{"compound": "CdZnSeS", "space_group": "R3m", "method": "Boltzmann equation in r2SCAN", "proportion of κL due to wave-like phonon tunnelling at room temperature (Boltzmann equation, r2SCAN) [%]": 1.77, "max-to-min anisotropy ratio of the phonon thermal conductivity at room temperature from r²SCAN BTE calculations": 1.07, "lowest directional κL at room temperature (r2SCAN, phonon BTE) [W/(m K)]": 5.41, "mean fractional phonon linewidth ⟨Γ/ω⟩ at room temperature from r²SCAN [%]": 3.2, "average lattice thermal conductivity at room temperature from the Boltzmann transport equation with r2SCAN [W/(m K)]": 5.53}
{"compound": "Al₄Ni₂ZrSi", "space_group": "I4/mmm, #139", "system": "spin-orbit: if heavy", "method": "phonons alone in r2SCAN, at 300 K", "r2SCAN electron-phonon resistivity at room temperature, SOC-corrected where applicable [μΩ cm]": 16.37, "r2SCAN electron mean free path at room temperature, including any spin-orbit correction [nm]": 10.3}
{"compound": "TiPb₆O₈", "space_group": "P2₁/c, #14", "method": "SCAN", "D_calc [g cm⁻³]": 8.29}
{"compound": "Au₄ZrSc₃", "space_group": "Im3̄m, #229", "system": "gap: HSE06, wavelength: 248, period: 100, width: 30, height: 150", "method": "Meep, on r2SCAN", "extinction ratio of the wire grid at 248 nm [dB]": 44.2, "TM transmittance of the wire-grid polarizer at 248 nm [%]": 43}
{"compound": "MoW₅(011̄2) surface", "space_group": "P3̄m1, #164", "method": "r2SCAN+rVV10", "work function Φ [eV]": 4.89}
{"compound": "PtPdSi", "space_group": "P6̄2m, #189", "method": "r2SCAN", "D_calc [g cm⁻³]": 12.66, "energy above the lowest-energy combination of other phases [meV atom⁻¹]": 13, "cohesive energy per atom [eV per atom]": 5.55, "density of states at the Fermi energy [per eV per atom]": 0.18}
{"compound": "ZnLaCsTe₃", "space_group": "Cmcm, #63", "system": "temperature: 300", "method": "Boltzmann equation in PET-MAD, on a structure that the potential relaxed and DFT didn't", "MLIP-BTE ⟨κ_lat⟩ at room temperature [W/(m K)]": 0.67, "highest principal lattice thermal conductivity at room temperature from the Peierls–Boltzmann equation with a machine-learned force field [W/(m K)]": 1.13, "κL along the lowest-κ direction at room temperature (MLIP, BTE) [W/(m K)]": 0.22, "MLIP-based Boltzmann-transport lattice thermal conductivity anisotropy (highest/lowest direction) at room temperature": 5.11, "average isotopically pure lattice thermal conductivity at room temperature (BTE, machine-learning potential) [W/(m K)]": 0.67, "average fractional linewidth Γ/ω at room temperature from the phonon BTE with an ML potential [%]": 3.36}
{"compound": "Hf₃ScN₄", "space_group": "P4/nmm, #129", "method": "LDA", "net magnetization [μB per atom]": 0.00}